thortveitite-type Cd2As2O7 (space group C2/m), (110) surface, 5.5 Å film / DFT (PBEsol) / γ_surf: 0.58 J/m²
ordered TiSi₀.₅Ge₁.₅ (100) (space group C2, monoclinic), 6.4 Å thick / PET-OMAD-S (machine-learned potential) / γ_surf: 1.67 J/m²
γ''-FeN (110), 8.9 Å thick / RPBE (remark: doubtful: it includes the strain energy of another functional's geometry) / γ_surf: 1.25 J/m²
W2AlN (space group P63/mmc), (10-10) surface, 9.8 Å film / PET-MAD-S 1.6 (machine-learned potential) / γ_surf: 2.74 J/m²
Li₂O₂Pd (010) (space group Immm, orthorhombic), 3.8 Å thick / DFT (PBE) / γ_surf: 0.60 J/m²
LaSi2NbO8 (space group I-4m2), (100) surface, 10.3 Å film / DFT (PBEsol) / γ_surf: 0.44 J/m²
rock-salt MgS (001) (space group Fm-3m, cubic), 10.4 Å thick / MACE-MPA-0+D3(BJ) (machine-learned potential) / γ_surf: 0.71 J/m²
Ga2BAs3 (space group Imm2), (100) surface, 3.8 Å film / revPBE+D3(BJ) (remark: doubtful: it includes the strain energy of another functional's geometry) / γ_surf: 0.84 J/m²
MgS₃Zn₂ (11-20) (space group P3m1, trigonal), 3.9 Å thick / DFT-LDA (remark: doubtful: it includes the strain energy of another functional's geometry) / γ_surf: 0.63 J/m²
AsBaFe₂P (100) (space group I4mm, tetragonal), 5.8 Å thick / DFT (PBEsol) (remark: doubtful) / γ_surf: 1.62 J/m²
Cu₂O (111) (space group Pn-3m, cubic), 7.3 Å thick / AM05 / γ_surf: 0.96 J/m²
CoCuPt (11-20) (space group P3m1, trigonal), 6.6 Å thick / r2SCAN meta-GGA (remark: doubtful: it includes the strain energy of another functional's geometry) / γ_surf: 1.88 J/m²
CoRuSb₂Si₂ (11-20) (space group R3m, rhombohedral), 8.3 Å thick / SevenNet-l3i5 (machine-learned potential) / γ_surf: 0.93 J/m²
AuCuSn₂ (10-10) (space group P-3m1, trigonal), 11.0 Å thick / PET-OMAD-S (machine-learned potential) / γ_surf: 0.76 J/m²
MoP (space group P63/mmc), (10-10) surface, 5.5 Å film / PW91 (remark: doubtful: it includes the strain energy of another functional's geometry) / γ_surf: 1.48 J/m²
rock-salt BrRb (001), 6.8 Å thick / PET-MAD-S 1.6 (machine-learned potential) / γ_surf: 0.13 J/m²
WC-type MoN (space group P-6m2), (11-20) surface, 8.5 Å film / DFT (PBEsol) / γ_surf: 2.24 J/m²
CrB-type CaSi (100), 13.5 Å thick / DFT (PBE) (remark: doubtful: it includes the strain energy of another functional's geometry) / γ_surf: 1.02 J/m²
hexagonal close-packed Ge (0001), 5.0 Å thick / PET-OMat-S (machine-learned potential) / γ_surf: 0.27 J/m² [lab value: Ge (Fd-3m): surface energy 1.06 J/m² ({111} implied)]
Re2AlB2 (space group Cmmm), (110) surface, 11.7 Å film / DFT-LDA (remark: doubtful: it includes the strain energy of another functional's geometry) / γ_surf: 3.20 J/m²
TiW (space group Cmmm), (010) surface, 6.8 Å film / PET-OMat-S (machine-learned potential) / γ_surf: 2.22 J/m²
C₂Mo₃N₂Ti (11-20) (space group P-3m1, trigonal), 7.1 Å thick / r2SCAN meta-GGA / γ_surf: 3.11 J/m²
Al₅Zn₂ (100) (space group C2/m, monoclinic), 4.7 Å thick / SevenNet-0 (machine-learned potential) / γ_surf: 0.72 J/m²
B₂FeNi (010) (space group P2₁/m, monoclinic), 6.0 Å thick / PET-OMat-S (machine-learned potential) / γ_surf: 2.82 J/m²